[HSE06 on r2SCAN geometries] amorphous indium-gallium oxide (1:5 In:Ga), O atom (bonded to 3 Ga; to 2 Ga without the defect; 3.54 Å from the defect) at an O vacancy holding one H (charge +1; as H on metal; the missing O was bonded to 3 Ga; nearest metals Ga at 1.9 Å, Ga at 2.1 Å, Ga at 2.4 Å, Ga at 3.4 Å and Ga at 3.6 Å) (remark: such values missed their lab check; a learned potential made the glass; includes a lasting rearrangement of the glass; the sign means little, as η is near 1): quadrupole coupling C_Q of ¹⁷O = -6.17 MHz